{"formula": "MnSiO3", "sg": "C2/c", "case": "(110) surface, ending in O over Mn, from the bulk band edges", "xc": "r2SCAN+U", "electron affinity [eV]": 3.24}
{"formula": "MgCd3S4", "sg": "P-43m", "case": "(110) surface, ending in MgCdS2 over Cd2S2, from the bulk band edges", "xc": "r2SCAN+rVV10", "electron affinity [eV]": 4.32}
{"formula": "BaCo4O12Sr3", "sg": "P1", "case": "(011) slab, 2 Sr termination above 2 O, from the bulk band edges", "xc": "r2SCAN+U", "electron affinity [eV]": 3.16}
{"formula": "Na4FeO4", "sg": "P-1", "case": "(001) surface, ending in Na over O, from the bulk band edges", "xc": "HSE06", "electron affinity [eV]": 2.28}
{"formula": "Ca6HfO8", "sg": "Fm-3m", "case": "(100) slab, Ca2HfO4 termination above O, from the bulk band edges", "xc": "r2SCAN", "electron affinity [eV]": 0.40}
{"formula": "ordered SnTe0.5Se1.5", "sg": "Pm", "case": "(20-1) slab, Sn termination above Se, Se, Sn and Te, from the bulk band edges", "xc": "HSE06", "electron affinity [eV]": 5.06}
{"formula": "Ca2BiVO6", "sg": "Cmc21", "case": "(010) surface, ending in half a plane of O over VO, from the bulk band edges", "xc": "r2SCAN", "electron affinity [eV]": 3.67}
{"formula": "N2NaNb", "sg": "R-3m", "case": "(10-11) slab, a half layer of Na termination above N, from the bulk band edges", "xc": "r2SCAN", "electron affinity [eV]": 2.33}